* ZnSnO3 with an amorphous structure, reaction Zn-O + H2O → Zn-OH + H-O of one molecule with one Zn-O bond, transition state, at a typical 1.99 Å Zn–O bond, attacked Zn bonded to 4 O, leaving O to 4 Zn at 90°, 109° and 113° to the bond: r2SCAN+rVV10 (remark: a learned potential made the glass; other bonds change too) net charge on the attacked Zn by Bader partitioning 1.30 e, Bader charge on the leaving O atom -1.30 e, Bader charge of the oxygen from the molecule -1.32 e, net Bader charge on the transferring H 0.62 e